First-principles data

monoclinic PuCs$_{2}$O$_{2}$Br$_{4}$ (No. 12) by r²SCAN -> net spin moment 0.22 μ_B/atom
CoTi2Si2 (P4/mbm), (100) surface, 5.9 Å film by r²SCAN -> surface energy γ 2.44 J m⁻²